DFT results

With r2SCAN meta-GGA, we obtain for Ta diffusion along the Σ3 (112)[1-10] symmetric tilt grain boundary in fcc Rh (remark: this method missed its lab check) an activation energy including any defect formation (along [1-10]) of 2.65 eV, an activation energy including any defect formation (along [11-1]) of 2.81 eV, an activation energy in the easiest direction minus the bulk's of -1.07 eV and an activation energy in the easiest direction minus the bulk's, plus the segregation energy of -1.17 eV.